Simulation summary

According to PET-OMAD-S+D3(BJ) (machine-learned potential), Ga4Te5Se (space group Cm, #8) has a volume of 27.4 Å³ per atom.
At the HSE06 level, LuCuSn (space group P63/mmc, #194) (remark: without LO-TO splitting) shows a top optical phonon of 207 cm⁻¹.
According to LDA, Al5C3N (space group P63mc, #186) (+1% uniaxial strain along [11-20], other dimensions held) has an energy relative to the unstrained cell of 1.135 meV/atom and a uniaxial stress, positive in tension of 3.378 GPa.
According to MS0, Zn6TiO8 (space group Fm-3m, #225) has an energy of formation of -1.70 eV per atom.
According to r2SCAN, EuNi3 (space group R-3m, #166) has a bulk modulus of 82 GPa.
At the MACE-MPA-0 (machine-learned potential) level, VMnGa (space group I4mm, #107) shows an elastic constant C44 of 96.12 GPa, a Poisson's ratio (Hill average) of 0.260, a longitudinal speed of sound in a polycrystal of 5.855 km/s, a transverse speed of sound in a polycrystal of 3.334 km/s and an elastic Debye temperature of 469.6 K.
At the PET-OMAD-S (machine-learned potential) level, Lu2S2Te (space group Immm) shows an energy of formation of -1.64 eV per atom.
According to BEEF-vdW, Ti4C2GeAl (space group P-6m2, #187) has a calculated band gap of 0.00 eV.